Simulation summary

Calculations on the band of the symmetric C-H stretch of CH2 bonded to two C (mixed with the symmetric C-H stretch of CH2 bonded to C and Si; one mode per cell) at the reacting site after the step O-H* + Si(nPr)Cl3 → O-Si(nPr)Cl2* + HCl on amorphous SiO2 with 4.1 OH per nm² (1.5 nm² cell) with DFT-PBEsol (remark: not checked against measurements; one small patch, and a learned potential made the glass; the product may have lower forms; rough, from few k-points) yield an infrared intensity (per cell, summed over both in-plane directions) of 24 km/mol.
Calculations on an O atom (of a hydroxyl; neighbours Zn at 2.02 Å (which has 5 O), Zn at 2.08 Å (4 O), In at 2.39 Å (6 O); H at 0.979 Å; 0.98 Å from the defect) at interstitial H (charge +1; as a hydroxyl; nearest metals Zn at 2.4 Å, Zn at 2.5 Å, Zn at 2.5 Å, In at 2.7 Å and Ga at 2.9 Å) in amorphous InGaZnO4 with DFT-r2SCAN (remark: such values missed their lab check; a learned potential made the glass) yield a quadrupole coupling C_Q of ¹⁷O of -5.17 MHz and a field-gradient asymmetry η of 0.17.